DFT results

* hcp Ru (11-23)[1-100] symmetric tilt grain boundary containing Ge, A = 0.83 nm² per solute: r2SCAN (remark: this method missed its lab check) minimum segregation energy over all sites, relative to a substitutional site in bulk Ru (negative if bound) -1.06 eV